Calculated properties

Compound  Symmetry  Case  Functional  Remark  Result
Ti3IrN  Pm-3m  -  HSE06  -  density of states within about 0.2 eV of the Fermi level 0.376 states/eV per atom
orthorhombic IrCu2Al4  Cmmm, #65  at 1.5 GPa  r²SCAN+SOC  -  density of states within about 0.2 eV of the Fermi level 0.225 states/eV per atom
orthorhombic GeSi6C  Amm2, #38  -1.5% uniaxial strain along [001]  optB88-vdW  -  density of states within about 0.2 eV of the Fermi level 0.087 states/eV per atom
orthorhombic TiTaPt2AlCu3  Pmm2, #25  -3% biaxial strain in the (001) plane, other dimensions held  PBEsol  -  density of states within about 0.2 eV of the Fermi level 0.609 states/eV per atom; energy relative to the unstrained cell 35.40 meV/atom; mean in-plane stress, positive in tension -14.11 GPa
rhombohedral Co2CuSi2  R3m, #160  -  LDA  doubtful: the average over energy may be far from the value at the Fermi level itself, and can even change the other way  density of states within about 0.2 eV of the Fermi level 0.562 states/eV per atom
tetragonal AgInGa5  P4/mmm, #123  -1.2% biaxial strain in the (110) plane  HSEsol+SOC  -  density of states within about 0.2 eV of the Fermi level 0.252 states/eV per atom; energy relative to the unstrained cell 0.104 meV/atom; mean in-plane stress, positive in tension -0.322 GPa
monoclinic ZnSnAs2  Cm, #8  -  PBEsol+D3  -  density of states within about 0.2 eV of the Fermi level 0.074 states/eV per atom
Nb2Co3Al  P4/mmm  -  TPSS  -  density of states within about 0.2 eV of the Fermi level 0.862 states/eV per atom
Ru2PtAl3  P4/mmm  -  WC  -  density of states within about 0.2 eV of the Fermi level 0.483 states/eV per atom
orthorhombic CuBi  Pmma, #51  -1% biaxial strain in the (001) plane  r²SCAN+D3(BJ)  doubtful  density of states within about 0.2 eV of the Fermi level 0.296 states/eV per atom
MgTaRu2  Fm-3m  -  AM05  -  density of states within about 0.2 eV of the Fermi level 0.747 states/eV per atom; mean Fermi velocity 4.122 10⁵ m/s
tetragonal Fe2WCSn  P4/mmm, #123  +2% biaxial strain in the (001) plane, other dimensions held  HSE06  -  density of states within about 0.2 eV of the Fermi level 0.281 states/eV per atom; spin polarisation near the Fermi level -76.69 %; largest spin moment on one atom 2.538 μB
rhombohedral Y4Zn3In  R-3m, #166  +1% biaxial strain in the (11-20) plane  r2SCAN  -  density of states within about 0.2 eV of the Fermi level 0.765 states/eV per atom; energy relative to the unstrained cell 1.791 meV/atom; mean in-plane stress, positive in tension 1.313 GPa
orthorhombic Co5Ni3Fe2  Amm2, #38  -  PBEsol  -  density of states within about 0.2 eV of the Fermi level 0.968 states/eV per atom; spin polarisation near the Fermi level -59.29 %; largest spin moment on one atom 2.479 μB
orthorhombic Pd5Si  Amm2, #38  on the lattice of Cu5Si  r2SCAN  -  density of states within about 0.2 eV of the Fermi level 0.545 states/eV per atom
tetragonal Sc4FeAl3  P4/mmm, #123  +2.4% biaxial strain in the (001) plane, other dimensions held  OFR2  -  density of states within about 0.2 eV of the Fermi level 0.355 states/eV per atom; mean in-plane stress, positive in tension 4.626 GPa